Simulation summary

## Si3N4 layer on the (001) surface of silicon, Si atom (bonded to 4 Si at 2.36 to 2.51 Å; 4.2 Å from the defect's centre; 8.1 Å into the Si from the other interface) at interstitial H (charge -1; 8.1 Å into the Si from the interface) in a stack
PBEsol ΔSCF on HSE06 geometries results
remark: atoms' shifts narrowly missed their lab check; one small model of the interface; the frozen core made Si's shifts 12% too large in test molecules
E_B(Si 2p, with defect) − E_B(Si 2p, same atom without defect): -0.59 eV
Si 2p binding-energy shift excluding final-state screening, vs. the same atom with no defect: -0.49 eV
Si 2p chemical shift due to final-state effects, relative to the same atom in the defect-free system: -0.10 eV

## SiO2 layer on the (111) surface of silicon, Si atom (bonded to 3 O at 1.61 to 1.63 Å and 1 Si at 2.33 Å; 1.2 Å from the defect's centre; 2.3 Å into the amorphous SiO2 from the interface) at an O vacancy (charge 0; 2.5 Å into the amorphous SiO2 from the interface) in a stack
PBEsol ΔSCF on HSE06 geometries results
remark: atoms' shifts narrowly missed their lab check; one small model of the interface; the frozen core made Si's shifts 12% too large in test molecules; includes this model's interface dipole
ΔE_B(Si 2p) referenced to the mean E_B inside the Si without the defect: 2.49 eV
Si 2p ΔBE (initial-state part, ref. mean BE inside the Si without the defect): 0.87 eV
final-state relaxation part of the Si 2p chemical shift vs. the average line inside defect-free silicon: 1.62 eV

## model of the nitrided SiO2–4H-SiC(11-20) interface, Si atom (bonded to 4 O at 1.60 to 1.64 Å; 6.0 Å from the defect's centre; 3.5 Å into the amorphous SiO2 from the interface) at interstitial H (charge +1; 0.1 Å into the amorphous SiO2 from the interface) in a stack
HSE06 ΔSCF results
remark: atoms' shifts narrowly missed their lab check; one small model of the interface; the frozen core made Si's shifts 12% too large in test molecules; includes this model's interface dipole
Si 2p core-level shift relative to the mean binding energy inside defect-free 4H-SiC: 3.27 eV

## 4H-silicon carbide, antisite silicon on the carbon sublattice adjacent to scandium at the silicon position (Si_C–Sc_Si), 4H polytype, charge +3, on the Si site with 4 C at 1.88 to 1.89 Å and the C site with 4 Si at 1.89 Å, atom: Si with 4 C at 1.82 to 1.91 Å, 1 Sc at 2.30 Å and 3 Si at 2.40 to 2.44 Å, part of the defect
HSE06 ΔSCF on r2SCAN geometries results
remark: such values missed their lab check; the frozen core may make Si's shifts 10 to 20% too large
Si 2p core-level shift with respect to the site-averaged pristine bulk value: 1.98 eV